Simulation summary

HSEsol gives a (1 1 1)-oriented potassium sulfide surface (Fm-3m, No. 225) (thickness t = 12.9 Å) an IP of 3.92 eV.

HSE06@PBE gives a (1 1 0)-oriented CsCl-type cesium bromide surface (Pm-3m, No. 221) (thickness t = 15.0 Å) a calculated minimum direct energy gap of 5.073 eV. In experiments on bulk CsBr (CsCl type, Pm-3m), the band gap is 7.3 eV (mostly low-temperature values).

r2SCAN meta-GGA gives Sr3In6PbAs5 (P3) (far pair) a shortest Pb–Pb distance of 6.609 Å.

DFT (PBE) predicts that the (10-10) surface of hexagonal Na3Sb (P63/mmc) (4.6 Å film) has a surface formation energy of 0.44 J/m^2.

SevenNet-l3i5 (machine-learned potential) predicts that Ga on the Si site in B27 titanium monosilicide (1/16 substitution) has a substitution energy of 0.75 eV.

DFT (PBE) gives zinc-blende gallium arsenide a bulk modulus K of 61 GPa. In the lab, GaAs (F-43m) shows a bulk modulus of 76 GPa (polycrystal, 298 K).

LAK predicts that a neutral missing Zr atom in ZrNbC2 (R-3m, No. 166) (28-atom host supercell, chemical potentials taken from the elemental phases) (remark: doubtful: it includes the strain energy of another functional's geometry) has an E_form of 6.10 eV.

LAK gives a neutral missing Sb atom in ordered In0.5Al0.5P0.5Sb0.5 (P3m1, No. 156) (supercell size: 36 atoms) a calculated largest energy gap near the Fermi level of 0.870 eV and a calculated HOMO-LUMO energy gap ΔEHL of 0.000 eV.

PET-OMAD-S (machine-learned potential) gives a neutral Sn-on-Te antisite (next to 2 Sn and 1 Zr) in ZrSnTe4 (P2/m) (24-atom cell, from the pure elements) (remark: doubtful: it includes the strain energy of another functional's geometry) an E_form of 0.39 eV.

r²SCAN+D3(BJ) predicts that Hf4Zr4C3N5 (P1) has a density of states N(E) averaged over approximately EF ± 0.4 eV of 0.251 states/eV per atom.

PW91 gives a neutral K vacancy (10-fold site) in K4ZnAs2 (R-3m) (28-atom cell) a calculated largest energy gap near the Fermi level of 0.871 eV and a calculated HOMO-LUMO energy gap ΔEHL of 0.000 eV.

r2SCAN meta-GGA predicts that the (001) surface of LiScO2 (P41212) (4.9 Å film) has an EA of 1.36 eV.

r2SCAN meta-GGA predicts that a (1 1 1)-oriented lithium arsenide surface (Pm-3m, No. 221) (thickness t = 11.4 Å) has a density of states N(E) averaged over approximately EF ± 0.2 eV of 0.401 states/eV per atom.

DFT (PBE) gives a (1 0 0)-oriented Ni2Cu5 surface (C2/m, No. 12) (thickness t = 12.3 Å) an electron work function of 4.37 eV.

PBE+D3(BJ) gives Bi3SbTe6 (Pm, No. 6) a cell length a of 7.551 Å, a lattice constant b of 4.355 Å, a unit-cell edge length c of 10.38 Å, a calculated density of 7.590 g/cm^3, an average nearest-neighbor distance of 3.066 Å and a β (conventional cell) of 104.0 deg.

PET-MAD-S 1.6 (machine-learned potential) gives Ta2NbC3 (Immm, No. 71) an aggregate shear-wave velocity VS of 3.366 km s⁻¹ and a Debye temperature from elastic wave velocities of 498.5 K.

PBE+D3(BJ) predicts that a neutral missing Cu atom (site 1 of 2) in ordered CuGa0.5Al0.5S2 (I-4, No. 82) (biaxially strained by +2.25% in the (001) plane, cell of 32 atoms) has a largest atomic spin magnetic moment of 0.084 Bohr magnetons.

DFT (PBEsol) gives ordered Sn0.5Ge0.5Se0.5Te0.5 (R3m, No. 160) a cell length a of 4.177 Å and a unit-cell edge length c of 20.82 Å.

DFT (PBEsol) gives elpasolite cesium silver antimony chloride an electron effective mass m* of 0.35 m0.

DFT-LDA predicts that a (11-20)-oriented delta1-molybdenum mononitride surface (thickness t = 5.7 Å) (remark: doubtful: it includes the strain energy of another functional's geometry) has a surface formation energy of 2.43 J/m^2.

AM05 predicts that a (1 0 0)-oriented ordered Si0.5Ge0.5 surface (C2/m, No. 12) (H-passivated thin film, t = 12.8 Å) has an EA of 3.49 eV.

r2SCAN meta-GGA gives ordered Sn0.25Si0.25Ge0.5 (Pm, No. 6) a cell length a of 7.154 Å, a lattice constant b of 4.129 Å and a unit-cell edge length c of 10.12 Å.

DFT (PBE) predicts that the (001) surface of PdPtTe2 (C2/m) (6.8 Å film) has an electron work function of 4.53 eV.

HSE03 gives a free-standing 2D crystal of AlIn4GaSe6 a calculated energy band gap of 2.11 eV.

DFT (PBEsol) gives Ti on the Nb site in ordered HfTa1.5Nb0.5N3 (P-6m2, No. 187) (1/4 substitution) a density of states N(E) averaged over approximately EF ± 0.4 eV of 0.274 states/eV per atom.

PBE+D3(BJ) predicts that a free-standing 2D crystal of ordered Sn0.75Ge0.25Se2 (P2/m, No. 10) (2-layer) has a cleavage energy Ecl of 0.38 J/m^2.

optB88-vdW predicts that the (11-20) surface of NiAl (R-3m) (8.2 Å film) has a density of states N(E) averaged over approximately EF ± 0.2 eV of 0.583 states/eV per atom.

SCAN predicts that the (110) surface of zinc-blende GaSb (F-43m) (6.5 Å film) (remark: doubtful: it includes the strain energy of another functional's geometry) has a surface formation energy of 0.61 J/m^2.

HSE06 hybrid DFT gives As on the S site in a sheet of tin disulfide (1/24 substitution) a calculated largest energy gap near the Fermi level of 1.226 eV, a calculated HOMO-LUMO energy gap ΔEHL of 0.514 eV, a total magnetization of the cell of 1 Bohr magnetons and a largest atomic spin magnetic moment of 0.245 Bohr magnetons.

r2SCAN meta-GGA predicts that a (0 1 0)-oriented IrPdGe2 surface (Pmc2_1, No. 26) (thickness t = 18.6 Å) has an electron work function of 4.39 eV.

r²SCAN+D3(BJ) gives a neutral Se-on-Mo antisite (next to 6 S) in ordered Mo0.5W0.5S1.5Se0.5 (P3m1, No. 156) (36-atom host supercell, chemical potentials taken from the elemental phases) an E_form of 6.29 eV.

HSE06@PBE predicts that the (010) surface of AlBN2 (Cm) (4.0 Å film) has an EA of 3.21 eV.